Crystal  Symmetry  Method  Density of states within about 0.2 eV of the Fermi energy [states/eV per atom]  Average Fermi velocity [10⁵ m/s]
silver palladium phosphide (AgPdP)  No. 216  vdW-DF-cx  0.529  7.440